tetragonal Hf3Ru2Au [P4/mmm] by r²SCAN => n(Hf 5d) per atom summed over filled states 2.9, centre of gravity of the occupied Hf 5d states with respect to the Fermi energy -2.95 eV, n(Ru 4d) per atom summed over filled states 7.4, centre of gravity of the occupied Ru 4d states with respect to the Fermi energy -2.92 eV, n(Au 5d) per atom summed over filled states 9.5, centre of gravity of the occupied Au 5d states with respect to the Fermi energy -5.43 eV
tetragonal NiPd2Pt [P4/mmm] by r²SCAN => unsigned quadrupole coupling constant (QCC) of Pd 20.9 MHz, highest zero-field quadrupole resonance frequency of the Pd nuclei 6.04 MHz
tetragonal La2Ni2Pt5In [P4/mbm] by r²SCAN => mean Bader effective charge Q_B of La 1.58 e, mean Bader effective charge Q_B of Ni 0.03 e, mean Bader effective charge Q_B of Pt -0.77 e, mean Bader effective charge Q_B of In 0.66 e
orthorhombic Sc5TiZn6 [Cmmm] by r²SCAN => B_0 85 GPa